Compound; Symmetry; Theory; Result
Ca2InNiO5; Ima2, no. 46; r²SCAN; net moment 0.11 μB/atom
Sr2RuFeO6; Fm-3m, no. 225; PBEsol; "density of states within about 0.2 eV of the Fermi level 0.457 states/eV per atom; spin polarisation near the Fermi level 30.02 %; largest spin moment on one atom 2.837 μB"